HNiOCl (P63mc) was studied in hybrid DFT (HSE06), where its formation energy equals -1.25 eV/atom.
CsSmS2 (R-3m) was studied in MGGAC, where its density of states within about 0.2 eV of the Fermi level equals 1.102 states/eV per atom, its mean Fermi velocity equals 0.614 10⁵ m/s, its spin polarisation near the Fermi level equals 100 % and its largest spin moment on one atom equals 4.964 μB.
A nanosheet of TaMo3Se8 (Pm) (layer number N = 1) was studied in hybrid DFT (HSE06), where its calculated band gap equals 0.00 eV.
Within EAM (force field), Fe2Co3 (R-3m) is found to have a volume of 11.3 Å³/atom.
Within DFT (r2SCAN), a neutral Be vacancy (10-fold site) in Be17Hf2 (R-3m) (38-atom cell, Be-rich) is found to have a formation energy of 2.06 eV.
Cs3Ag2Cl3Br2 (I4/mmm) was studied in HISS, where its calculated band gap equals 3.55 eV.
The (0001) face of Cu3Si (P63/mmc) (4.1-Å-thick slab) was studied in PBEsol+D3(BJ)-ATM, where its work function equals 4.79 eV.
Within SOGGA, a (0001) film of Mn2Ga2Si (about 10 Å thick (on the ordered crystal's own axes), with Al for the outermost Ga) is found to have a work function of 4.03 eV.
Within EV93, neutral Te on the Hf site in ordered Hf0.5Ti0.5Se1.5Te0.5 (P21/m) (24-atom simulation cell) is found to have a density of states within about 0.4 eV of the Fermi level of 0.347 states/eV per atom.
The (10-10) face of Ga2AlSb3 (P63mc) (11.2-Å-thick slab) was studied in DFT-PBEsol, where its surface energy equals 0.50 J/m2.
BaSr2Si3O9 (R3m) was studied in revTPSS (remark: doubtful: it includes the strain energy of another functional's geometry), where its formation energy equals -2.88 eV/atom.
Neutral Cu at an interstitial site in LaCrF6 (Fm-3m) (32-atom simulation cell) was studied in r2SCAN+rVV10, where its net spin moment of the cell equals 13 μB and its largest spin moment on one atom equals 2.538 μB.